DFT results

## InGaZnO4 (IGZO) (space group No. 10), Zn-Li pair (Zn_Ga–Li_Zn), Ga and Zn ordered in rows, charge +1, spin 3/2, about C1 symmetry, nucleus: O with 1 Ga at 1.91 Å, 1 Li at 1.97 Å and 1 Zn at 2.03 Å, with the most spin
HSE06 hybrid DFT results
¹⁷O A_iso: -16.8 MHz
anisotropic ¹⁷O hyperfine coupling constant b (A∥ = a + 2b): -42.0 MHz
nuclear quadrupole coupling constant of ¹⁷O: -13.7 MHz
nuclear quadrupole coupling asymmetry η: 0.35
Voronoi atomic spin population ρ: 0.835 electrons
s contribution to the site's PAW-sphere spin magnetisation: 0.012 electrons

## rs-Zn0.67Mg0.33O with 8.33% Sc and 4.17% charge-compensating vacancies on the cation sites, stress-free, one quasi-random Zn26Mg16Sc4O48 cell
HSE06 on r²SCAN+rVV10 geometries results
remark: not checked against measurements
valence band edge relative to the wurtzite VBM, with levels aligned at the anions: 0.23 eV
shift of the conduction band minimum from its wurtzite-phase value, referenced to the anions: 0.73 eV

## zinc-blende gallium phosphide, vacancy-Mg pair (v_P–Mg_Ga), charge -1, spin 1/2, about Cs symmetry, nucleus: P with 4 Ga at 2.35 to 2.38 Å, 5.85 Å from the atom with the most spin, mean of 2 alike
HSE06 hybrid DFT results
Voronoi atomic spin population ρ: 0.034 electrons
s contribution to the site's PAW-sphere spin magnetisation: 0.005 electrons
net p-electron spin within the atom's projector augmented-wave sphere: 0.016 electrons
d-orbital spin population in the atom's PAW sphere: 0.001 electrons

## elementary step Si3H8* → SiH3SiHSiH3* + H* on NiSi2(111) (Si termination) with PF3 pre-adsorbed at 1.7 per nm², 1.15 nm² cell
RPBE//rev-vdW-DF2 results
remark: an adsorbed state may be short-lived
reverse activation barrier from the separately adsorbed products: 1.56 eV

## the reaction NiCp(NO)* + H* → Ni(NO)* + CpH* on Al-terminated Ni2Al3(10-11)
optB88-vdW//rev-vdW-DF2 results
remark: the same calculation in rev-vdW-DF2 missed its lab check; probably too high; only an estimate, as no saddle converged
energy barrier measured from the isolated adsorbed reactants: 2.22 eV

## O-vacancy defect near the interface of an amorphous Al2O3 film on amorphous SiO2, 0.9 Å into the amorphous SiO2 from interface 1, total charge 0, reaction: Si-Si + a free H atom → Si• + H-Si, or a bridge of H
HISS results
remark: one path at one site in one model; not checked against measurements
energy of the transition state relative to the neutral site alone and a free H atom: 0.11 eV
final-state energy referenced to the neutral site and a free hydrogen atom: -0.22 eV

## hexagonal lanthanum oxide, H-Si pair (H_i–Si_La), charge 0, Cs symmetry, local vibrational mode: the 3rd highest of 7, shared by the defect's H and Si
r2SCAN meta-GGA results
remark: its lab check passed, but had no case like this
mode frequency (harmonic): 886 cm⁻¹
vibrational wavenumber in the harmonic approximation using a cell with 70 sites and a single k point: 872 cm⁻¹
wavenumber ν̃ in the harmonic approximation for ²H on the defect's H site: 880 cm⁻¹
ω_harm (defect ²⁸Si → ³⁰Si): 875 cm⁻¹
harmonic frequency ω with an O atom 1.65 Å away from the defect's Si labeled as ¹⁸O instead of ¹⁶O: 871 cm⁻¹

## the gas-phase oxidative addition Cu(hfac) + HI → CuH(hfac)I, hfac: hexafluoroacetylacetonate
PBE0-D3(BJ)//ωB97X-D3(BJ) results
remark: the same calculation in ωB97M-V missed its lab check on transition metals' reaction enthalpies; a species has a lower, rearranged form; a species is a high-lying triplet, not what would really form
ΔH_rxn at 298 K: 100.7 kJ mol⁻¹

## aqueous conversion of [Co(C2H6NO)(H2O)4]²⁺ (octahedral, singlet, ligand bound by 1 alcohol O and 1 amine N) to [Co(C2H7NO)(OH)(H2O)3]²⁺ (octahedral, singlet, ligand bound by 1 alcohol OH and 1 amine N, protonated at coordinated alcohol O), balanced by liquid water; ligand, in any protonation state: ethanolamine
ωB97M-V/SMD//B3LYP-D4 with no outer waters results
remark: not checked against measurements
standard free energy change ΔG° at 25 °C: 2.9 kJ mol⁻¹

## bare (110) surface of RuAl, ordered monolayer of the thiol C11H24OS (R-SH → RS* + ½ H2, R = 11-hydroxyundecyl), 3.99 molecules per nm², 1 per cell
optB88-vdW on rev-vdW-DF2 geometries results
remark: not checked against measurements; r2SCAN+rVV10's magnetism here may be an artefact
energy change per molecule on reaction of the gas with the uncoated surface (negative if energy is released): -3.43 eV

## orthorhombic antimony selenide (space group No. 62), F substituting for Se, on the 4c site with 3 Sb neighbours at a mean 2.87 Å
DD-RSH-CAM results
nearest-neighbor F-Sb distance (charge state +1): 1.95 angstrom
displacement of F from the lattice site in charge state +1: 0.74 angstrom
nearest-neighbor F-Sb distance (charge state -1): 1.97 angstrom
displacement of F from the lattice site in charge state -1: 1.16 angstrom

## a-InGaO (In:Ga = 1:5), O atom (bonded to 1 In and 2 Ga at 1.80 to 2.18 Å) (the highest in coupling of 3 such), defect-free, quenched sample 4
HSE06 on r²SCAN geometries results
remark: such values missed their lab check; a learned potential made the glass
oxygen-17 quadrupolar coupling C_Q: 5.56 MHz

## B4 zinc oxide, vacancy-Ag pair (v_Zn–Ag_Zn), charge -2, spin 1/2, about Cs symmetry, nucleus: O with 3 Zn at 1.92 to 1.97 Å and 1 Ag at 2.07 Å, 2.07 Å from the atom with the most spin
r²SCAN on HSE06 geometries results
remark: in a test radical the isotropic part was over 25% off the all-electron value
¹⁷O A_iso: -16.1 MHz
anisotropic ¹⁷O hyperfine coupling constant b (A∥ = a + 2b): -13.9 MHz

## BN (boron nitride) (space group No. 216), Ga_B at the perfect screw dislocation, Burgers vector 1/2⟨110⟩, line along ⟨110⟩, lowest core structure found, one defect per 10.2 Å of line
dielectric-dependent r²SCAN hybrid on r²SCAN geometries results
remark: the same calculation in r2SCAN missed its lab check in Si
defect–dislocation binding energy for q = 0, positive for attraction: 1.07 eV

## TiSi2 (titanium disilicide) (space group No. 63), Si vacancy diffusion, self-diffusion, axes a < c < b
optB86b-vdW on r²SCAN geometries results
remark: not checked against measurements; activation energies built on it missed their lab check
in-plane migration barrier, (010) plane: 0.71 eV
upper bound on the 3D migration barrier: 1.65 eV

## Hf(NH3)Cp2Cl2 adsorbed on Hf/N-terminated HfN(100)
optB88-vdW//rev-vdW-DF2 results
remark: the same calculation in rev-vdW-DF2 missed its lab check; some starts fell apart, so it may be short-lived
E_form (ref. Hf(s), CH4(g), HCl(g), NH3(g), H2(g)): 4.29 eV

## reaction Rh(acac)(cod)* → Rh(acac)* + cod* on Rh(211) precovered with 7.3 CO per nm², 1.78 nm² cell, acac: acetylacetonate, cod: 1,5-cyclooctadiene
RPBE//rev-vdW-DF2 results
remark: DFT didn't follow the whole path
saddle-point energy with respect to the gaseous reactant: 5.72 eV

## the reaction AlI3* → AlI2* + I* on Al/Ni-terminated NiAl(110) precovered with 3.2 PF3 per nm², 0.94 nm² cell
rev-vdW-DF2 results
remark: this method missed its lab check on clean surfaces' barriers; the saddle has no imaginary mode on a rigid slab; the layer rearranges into a higher form than its reference, and a lower one may exist; any barrier to entering the layer is left out; an earlier saddle may be higher
saddle-point energy with respect to the gaseous reactant: -1.30 eV

## bond scission in adsorbed NHNH to give 2 NH* on Ir(100)
RPBE//rev-vdW-DF2 results
remark: not checked against measurements
energy of reaction with all species adsorbed separately: -0.46 eV

## α-cristobalite SiO2(101) with 4.9 single silanols per nm², reaction Zr-O-H* + SiMe3(NMe2) → Zr-O-SiMe3* + HNMe2 (next cycle's ligand exchange; following O-H* + ZrCl4 → O-ZrCl3* + HCl and then O-ZrCl3* + H2O → O-ZrCl2(OH)* + HCl and then O-ZrCl2(OH)* + H2O → O-ZrCl(OH)2* + HCl and then O-ZrCl(OH)2* + H2O → O-Zr(OH)3* + HCl; the grafted Zr is bonded to one O and one OH of the surface), 1.63 nm² cell
r²SCAN+rVV10 results
calculated electronic gap of the thin slab model with its surface states prior to the reaction step: 6.41 eV
calculated E_gap (thin slab, incl. surface states, after reaction, any gas product removed): 5.72 eV

## cleavage of the Si–N bond of the silicon nitride cluster model Si(NH2)(OH)2-NH2 by H3PO4 in aqueous solution, 3 further explicit waters, etchant at 1 mol/L, associative path
r²SCAN-D4/SMD//B3LYP-D4 results
remark: this method missed its lab check; in ωB97M-V/SMD it lies below a neighboring minimum, so is no barrier from that side
Gibbs energy ΔG of transition state 2 (transfer of hydrogen) relative to the infinitely separated reactants at 25 °C: -38.1 kJ mol⁻¹

## a-InGaO (In:Ga = 3:1), In atom (bonded to 5 O; to 6 O without the defect; 2.33 Å from the defect) at an O vacancy (charge 0; the missing O was bonded to 3 In and 1 Ga; nearest metals Ga at 1.6 Å, In at 2.0 Å, In at 2.3 Å, In at 2.7 Å and Ga at 3.4 Å)
r2SCAN meta-GGA results
remark: not checked against measurements; a learned potential made the glass; it may ionize in a larger cell; with the core hole its sign may differ
In 1s XPS binding energy shift (initial-state approximation) referenced to the mean of all In sites in the defect-free film: 0.12 eV
change in the atom's initial-state In 1s binding energy on introducing the defect: 0.34 eV

## perovskite SrHfO3 with 4 Sn for Hf in 8 formula units, one quasi-random cell, stress-free, space group P-1
DFT (PBEsol) results
remark: not checked against measurements
minimum Γ-point optical phonon wavenumber (40-atom cell, without LO/TO splitting): 69 cm⁻¹
ω_max(Γ) (optical modes, 40-atom cell, no LO-TO splitting): 799 cm⁻¹

## amorphous In-Ga-Zn-O (In:Ga:Zn = 1:1:2), Ga atom (bonded to 4 O; 3.58 Å from the defect) at interstitial H (charge -1; as H on metal; nearest metals Zn at 1.6 Å, Zn at 1.9 Å, Ga at 2.5 Å, Zn at 2.6 Å and Ga at 3.0 Å)
r2SCAN meta-GGA results
remark: not checked against measurements; a learned potential made the glass; usually not the lowest form at this charge; without the cell's charged background, about 0.2 eV higher per unit of positive charge; with the core hole its sign may differ
Ga 1s XPS binding energy shift (initial-state approximation) referenced to the mean of all Ga sites in the defect-free film: -0.08 eV
change in the atom's initial-state Ga 1s binding energy on introducing the defect: -0.06 eV

## Ge vacancy with added 3 H near the interface of pseudomorphic Si0.5Ge0.5 on Si(001), 3.5 Å into the Si0.5Ge0.5 from interface 1
HSE06 hybrid DFT results
remark: one site in one model; this method missed its lab check
Et − Ev (0/-1), Si0.5Ge0.5: 0.31 eV

## bare rutile SnO2(110), ordered monolayer of the carboxylic acid C7HF5O2 (R-COOH → RCOO* + H*, R = pentafluorophenyl, H* on a surface anion), 2.33 molecules per nm², 1 per cell
rev-vdW-DF2 results
remark: this kind of calculation missed its lab check; sensitive to the slab's thickness; such tilts were far too large
tail tilt angle θ from the surface normal: 6 °

## 2-atom Mn nanocluster on a single-layer 1T-HfS2 nanosheet, unreacted with the surface
HSE06+D3(BJ)//r²SCAN+rVV10 results
remark: the same calculation in r2SCAN+rVV10 missed its lab check; the program warned about an electronic state
relative energy of the upright or heaped isomer with respect to the flat-lying isomer: 0.58 eV

## monoclinic hafnium oxide, Sr-Sn pair (Sr_Hf–Sn_Hf), charge -1, spin 1/2, about C1 symmetry, nucleus: Hf with 7 O at 2.03 to 2.29 Å, 2.14 Å from the atom with the most spin
DD-PBE0 on HSE06 geometries results
remark: this charge is never the stable one
Voronoi atomic spin population ρ: 0.000 electrons

## t-phase Hf0.5Zr0.5O2 (P42/nmc) doped with 12.5% Gd (cation-site basis) and 6.25% F (anion-site basis), stress-free, one quasi-random Hf14Zr14Gd4O60F4 cell
r2SCAN meta-GGA results
remark: not checked against measurements
pseudocubic lattice parameter, shortest axis: 5.131 angstrom
second-longest pseudocubic lattice parameter: 5.144 angstrom
length of the longest pseudocubic cell edge: 5.232 angstrom

## TaC (space group Fm-3m), I trapped at a vacancy of C, I next to 6 Ta and 12 C, including the vacancy's formation, I taken from I2 gas, removed C referred to the pure element
PBEsol on rescaled r²SCAN geometries results
remark: not checked against measurements; the small cell strains the trapped impurity, raising its energy
solution energy without ZPE correction: 8.83 eV
impurity solution energy after r2SCAN zero-point correction: 8.86 eV

## hydrogenated amorphous silicon carbide (SiC:H) with 42% H (modelled as Si40C44H60), reaction Si-C + H2S → Si-SH + H-C of one molecule with one Si-C bond, at one 1.9 Å bond picked for a low transition state, with the attacked Si bonded to 4 C, and the leaving C to 4 Si at angles of 86°, 121° and 122° to the bond, before the molecule comes
r²SCAN+rVV10 results
remark: the glass is a bond-switching model
atoms-in-molecules (AIM) charge on the Si undergoing attack: 2.72 e
partial charge (Bader) on the leaving C: -2.68 e

## 8-formula-unit SrTiO3 perovskite supercell with 6 Ba substituted for Sr and 6 Zr for Ti, one quasi-random cell, stress-free, space group Cm
r²SCAN+rVV10 results
remark: not checked against measurements
⟨Ti–X⟩ bond length: 1.951 angstrom
shortest Ti bond length: 1.818 angstrom
effective coordination number (ECoN) of Ti: 5.1
largest titanium shift from the ideal position: 0.18 angstrom
largest oxygen shift from the ideal position: 0.40 angstrom